Simulation summary

formula  space group  system  method  remark  result
Ti4Sr4O11  Pmm2, No. 25  P replacing O (PO) (site 1 of 5), 1 in 22  DFT (PBEsol)  -  average DOS within approximately ±0.4 eV of the Fermi level 0.337 states/eV per atom; spin polarisation of the electronic states near the Fermi level 16.63 %; cell spin magnetic moment 1.428 Bohr magnetons; largest local magnetic moment (spin contribution) 0.192 Bohr magnetons
ZnW4Ta5  -  (101)-oriented film, about 13 Å thick ({510} on the underlying cubic axes), with V for the outermost Ta  DFT (PBEsol)  -  WF 3.97 eV
Ca2BiSbO6  R3  -  LAK  -  calculated largest gap near EF 3.271 eV; calculated HOMO-LUMO gap 3.271 eV
InPd2Gd(110)  Fm-3m, No. 225  4.8 Å film  HISS  -  calculated band gap 0.00 eV
ZnNi4Ca2P3  C222, No. 21  S replacing P (SP) (5-fold site), 1 in 9  r2SCAN+SOC  -  average DOS within approximately ±0.4 eV of the Fermi level 0.511 states/eV per atom
ZrS2Br2  -  neutral antisite S on the Br sublattice (SBr) in a sheet, 30-atom cell  r2SCAN+D3(BJ)-ATM  doubtful  conduction band minimum below the vacuum level 5.77 eV
InRh2Y3(110)  P4/mmm, No. 123  9.5 Å film  DFT (PBEsol)  -  surface energy γ 1.18 J/m²
Ti3Pt  Pm-3n  Y substituting for Pt, 1 in 8  HSE06 hybrid DFT  -  average DOS within approximately ±0.4 eV of the Fermi level 0.730 states/eV per atom